First-principles data

| Formula | Symmetry | Theory | Shear elastic modulus [GPa] | Modulus of elasticity [GPa] | expt. |
|---|---|---|---|---|---|
| Ga3OsBa | Pm-3m | r²SCAN | 50 | 126 | - |
| PbTb2Te | I4_1/amd | r2SCAN+rVV10 | 37 | 92 | - |
| TiZr5N6 | C2/m | r²SCAN | 159 | 398 | - |
| Pt15CuSe16 | Fmmm | r²SCAN | 24 | 67 | - |
| monoclinic double perovskite MnNiLu2O6 | - | r2SCAN+U | 96 | 248 | - |
| BiSiTe3 | R-3 | r2SCAN+rVV10 | 13 | 34 | - |
| VY3O6 | Cmc2_1 | r2SCAN+U | 64 | 167 | - |
| Bi2Mg2Sr | P-3m1 | r2SCAN+rVV10 | 26 | 64 | - |
| microcline (AlKSi3O8) | - | r²SCAN | 31 | 80 | shear modulus = 28.1 GPa (microcline, single crystal, 298 K); AlKSi3O8 (orthoclase, C2/m): Young's modulus = 63 GPa |
| 1:2 ordered perovskite barium cobalt niobate | - | r2SCAN+U | 77 | 198 | - |
| Ni4ZnO5 | C2/m | r²SCAN | 94 | 246 | - |
| Al2SiO5 | Pnnm | r²SCAN | 98 | 243 | shear modulus = 100.4 GPa (andalusite, single crystal, Voigt average of single-crystal stiffnesses, Brillouin scattering); Al2SiO5 (sillimanite, Pnma): Young's modulus = 235.9 GPa |
| Er2PdAl3 | P63/mmc | r²SCAN | 65 | 159 | - |
| AlFe2 | P-3m1 | r²SCAN | 83 | 212 | - |
| ZnCu3Sr3 | Cmcm | r²SCAN | 19 | 48 | - |
| ZnY2O4 | C2/m | r²SCAN | 59 | 155 | - |
| Be3CuS4 | I-42m | r²SCAN | 35 | 94 | - |
| IrLa3Ge2 | Pnma | r²SCAN | 28 | 72 | - |
| Ba2NCl | R-3m | r2SCAN+rVV10 | 21 | 55 | - |
| ZrSbSe | C2/m | r2SCAN+rVV10 | 59 | 146 | - |
| AlHf4C2N | P6_3mc | r²SCAN | 139 | 335 | - |
| K2HoMoO8P | Ibca | r²SCAN | 26 | 68 | - |
| Hf3InN2 | P6_3/mmc | r2SCAN+rVV10 | 120 | 298 | - |
| telluropalladinite (Pd9Te4) | - | r²SCAN | 29 | 80 | - |